{"formula": "sp²-bonded a-BN with one extra Sc atom", "case": "charge state +1, EF at midgap, averaged over the lowest-energy site of each cell", "xc": "r²SCAN+rVV10 on r²SCAN geometries", "remark": "not checked against measurements; the glass is a bond-switching model; the guest binds to a flaw of the glass in some cells; an electronic state is unsure; the glass settled further in some cells", "heat of solution relative to bulk Sc [eV]": -3.34, "formation energy with μ_Sc set to the energy of an isolated Sc atom [eV]": -7.54}
{"formula": "interstitial Ag in a-SiCN:H with 39 at.% H", "case": "in the +2 charge state, mean over the most stable site of each cell", "xc": "r2SCAN meta-GGA", "remark": "this method missed its lab check; the glass is a bond-switching model; charge or spin leaves the guest in some cells", "shortest interatomic distance from Ag [Å]": 2.16}
{"formula": "paired Si_Hf and V_O at the 180° DW on (010) in o-HfO₂ (Pca2_1)", "case": "wall conserving the tetragonal pattern and polar-layer registry, q = 0 complex involving a 3-coordinate O site, at (0, 0, 0) and (0.25, -0.25, 0.25) in the paraelectric parent cell, one per 53 Å² of wall", "xc": "r²SCAN on r²SCAN+rVV10 geometries", "remark": "not checked against measurements; the defect partly reverses its neighbours", "magnitude of the energy change of the defect from one domain to the other [eV]": 0.405}
{"formula": "bare hexagonal La2O3(0001)", "case": "ordered monolayer of the alcohol C10H5F17O (R-OH → RO* + H*, R = 1H,1H,2H,2H-perfluorodecyl, H* on a surface anion), 2.99 molecules per nm², 2 per cell", "xc": "r²SCAN+rVV10 on rev-vdW-DF2 geometries", "remark": "this kind of calculation missed its lab check; such changes were mostly too negative; includes a rearrangement of the surface", "coating-induced vacuum level shift without band bending [eV]": -0.40}
{"formula": "diffusion of the interstitial B along the coincidence interface of tetragonal WSi2(110) with Ti-terminated TiN(111)", "case": "surface cell ratio 4:9, misorientation 0.2°, ε1 = 1.2% and ε2 = 0.4% in TiN", "xc": "r2SCAN meta-GGA", "remark": "this method missed its lab check; an idealized interface", "migration energy along [1̄11] [eV]": 2.57, "migration energy in the plane, orthogonal to [1̄11] [eV]": 2.57, "migration barrier along the easiest direction, referenced to bulk [eV]": 0.85, "migration barrier in the easiest direction minus the bulk's, plus the segregation energy [eV]": -1.33}
{"formula": "a-Ga-Zn-O (cation ratio Ga:Zn = 1:5)", "case": "O atom (bonded to 4 Zn; 2.41 Å from the defect) at an O vacancy (charge 0; the missing O was bonded to 1 Ga and 3 Zn; nearest metals Ga at 1.5 Å, Zn at 1.6 Å, Zn at 2.7 Å, Zn at 2.8 Å and Zn at 3.1 Å)", "xc": "HSE06 on r²SCAN geometries", "remark": "such values missed their lab check; a learned potential made the glass", "C_Q (e²qQ/h) of ¹⁷O [MHz]": -3.30}
{"formula": "one CO molecule on free-standing monolayer h-BN with a triangular 16-atom hole (ten B and six N) whose 12 rim atoms are replaced by O", "case": "two-sided asymmetry of the relaxed defect, with one side defined as upper", "xc": "RPBE-D3(0) on r²SCAN+rVV10 geometries", "remark": "r2SCAN+rVV10 missed its lab check on the few such cases measured", "energy of the upper-side physisorbed state relative to the separated gas and sheet, negative if bound [eV]": -0.124}
{"formula": "amorphous 2:1:3 indium-gallium-zinc oxide", "case": "O atom (bonded to 2 In, 1 Ga and 1 Zn; 3.98 Å from the defect) at interstitial H (charge -1; as a hydroxyl; nearest metals Zn at 2.2 Å, In at 2.4 Å, In at 2.6 Å, Zn at 2.7 Å and Zn at 2.8 Å)", "xc": "HSE06 on r²SCAN geometries", "remark": "such values missed their lab check; a learned potential made the glass; it may ionize in a larger cell; metals trap two of the electrons, and in HSE06 such forms are almost never as stable as charge +1", "C_Q (e²qQ/h) of ¹⁷O [MHz]": 3.41}
{"formula": "Cl* adlayer on Al/Cu-terminated θ-CuAl₂(101)", "case": "supercell area of 1.41 nm²", "xc": "r²SCAN+rVV10//rev-vdW-DF2", "remark": "not checked against measurements; the surface itself rearranges; at best metastable in rev-vdW-DF2; may be far too high, as forms that rebuild the surface were set aside", "average formation energy per adsorbed species at 11.4 per square nanometre, relative to Cl₂ in the gas phase [eV]": -2.13}
{"formula": "the gas-phase silylation SnCl2 + Si2Cl6 → Sn(SiCl3)Cl + SiCl4", "xc": "CCSD(T)//ωB97X-D3(BJ)", "remark": "not checked against measurements", "ΔH_rxn at 298 K [kJ mol⁻¹]": 35.0}
{"formula": "amorphous In-Ga-Zn oxide (In:Ga:Zn = 4:1:1)", "case": "O atom (bonded to 2 In and 1 Ga; 2.73 Å from the defect) at interstitial H (charge +1; as a hydroxyl; nearest metals Zn at 2.5 Å, In at 2.6 Å, In at 2.6 Å, In at 3.3 Å and Zn at 3.4 Å)", "xc": "HSE06 on r²SCAN geometries", "remark": "such values missed their lab check; a learned potential made the glass", "C_Q (e²qQ/h) of ¹⁷O [MHz]": 5.60}
{"formula": "GaN(0001), with OH on three in four of the top Ga atoms and H2O on the rest", "case": "reaction O-H* + AlMe3 → O-AlMe2* + CH4 (first ligand exchange), 1.05 nm² cell", "xc": "transition-state theory on RPBE//r²SCAN+rVV10", "remark": "r2SCAN+rVV10 missed its lab check on barriers; other bonds change too; the polar slab has an unscreened field", "base-10 logarithm of the rate constant (s⁻¹) at 100 °C, with the adsorbed state as the initial state": 8.9}